Q: What does r2SCAN give for Ba2Ti6O11N2 (Cm, No. 8)?
A: The average QTAIM atomic volume of Ba is 23.7 Å^3, the average QTAIM atomic volume of Ti is 7.0 Å^3, the average QTAIM atomic volume of O is 13.7 Å^3 and the average QTAIM atomic volume of N is 13.4 Å^3.

Task: estimate the r2SCAN result for PtAg (Pmmn, No. 59).
Answer: average QTAIM atomic volume of Pt 17.5 Å^3 and average QTAIM atomic volume of Ag 14.9 Å^3

Task: estimate the r²SCAN+rVV10 result for AlSiS3 (P-31m).
Answer: average QTAIM atomic volume of Al 5.0 Å^3, average QTAIM atomic volume of Si 6.7 Å^3 and average QTAIM atomic volume of S 28.3 Å^3

Q: What does r2SCAN give for Sc2SeS (P63/mmc)?
A: The average QTAIM atomic volume of Sc is 11.0 Å^3, the average QTAIM atomic volume of Se is 28.8 Å^3 and the average QTAIM atomic volume of S is 24.8 Å^3.

Task: estimate the r2SCAN result for FePd4Cu5 (P4/mmm, No. 123).
Answer: average QTAIM atomic volume of Fe 11.1 Å^3, average QTAIM atomic volume of Pd 15.7 Å^3 and average QTAIM atomic volume of Cu 11.2 Å^3

Q: What does r²SCAN+rVV10 give for EuHgGeSe4 (Ama2, No. 40)?
A: The average QTAIM atomic volume of Eu is 21.2 Å^3, the average QTAIM atomic volume of Hg is 24.8 Å^3, the average QTAIM atomic volume of Ge is 15.0 Å^3 and the average QTAIM atomic volume of Se is 31.6 Å^3.

Task: estimate the r2SCAN result for RbLuCuS3 (Cmcm, No. 63).
Answer: average QTAIM atomic volume of Rb 27.4 Å^3, average QTAIM atomic volume of Lu 13.5 Å^3, average QTAIM atomic volume of Cu 12.8 Å^3 and average QTAIM atomic volume of S 30.5 Å^3

Q: What does r²SCAN+U give for NaLiPuCl5 (C2/c)?
A: The average QTAIM atomic volume of Na is 10.8 Å^3, the average QTAIM atomic volume of Li is 3.6 Å^3, the average QTAIM atomic volume of Pu is 20.6 Å^3 and the average QTAIM atomic volume of Cl is 36.5 Å^3.

Q: What does r²SCAN+U give for pyrochlore Tm2Mn2O7?
A: The average QTAIM atomic volume of Tm is 11.7 Å^3, the average QTAIM atomic volume of Mn is 6.8 Å^3 and the average QTAIM atomic volume of O is 11.6 Å^3.

Q: What does r²SCAN+rVV10 give for Ag3(AsF6)F2 (C222)?
A: The average QTAIM atomic volume of Ag is 22.0 Å^3, the average QTAIM atomic volume of As is 5.0 Å^3 and the average QTAIM atomic volume of F is 14.4 Å^3.

Q: What does r²SCAN+rVV10 give for (H3O)Cl·5H2O (Pbcm, No. 57)?
A: The average QTAIM atomic volume of O is 18.4 Å^3, the average QTAIM atomic volume of H is 1.8 Å^3 and the average QTAIM atomic volume of Cl is 33.3 Å^3.

Q: What does r2SCAN give for Ti5CrSb2 (I4/mcm, No. 140)?
A: The average QTAIM atomic volume of Ti is 12.7 Å^3, the average QTAIM atomic volume of Cr is 19.8 Å^3 and the average QTAIM atomic volume of Sb is 29.2 Å^3.